r²SCAN run on Gd2Ir3Zn (R-3m), (10-17) facet finished: surface energy = 1.72 J/m2